When dissociation of adsorbed Mo(CO) into Mo* and CO* on Mo(110) is calculated with RPBE//rev-vdW-DF2 (remark: this method puts whole depositions too far uphill), the reaction energy at infinite separation of the adsorbed species is 0.12 eV.
When the reaction RuCpEt(CO)2 → C9H9O2Ru* + H* (by C-H scission; RuCpEt(CO)2 = dicarbonyl(cyclopentadienyl)(ethyl)ruthenium) at a full inhibitor layer of (dimethylamino)trimethylsilane (bound by SiMe3(NMe2) → SiC5H14N* + ½ H2; 1.9 per nm²) on Ru (0001), bare (in-plane cell area 1.57 nm²) is calculated with rev-vdW-DF2//r2SCAN+rVV10 (remark: not checked against measurements; the inhibitors move aside, over an unknown barrier), the reaction energy from the separated reactants to the adsorbed products is -0.36 eV.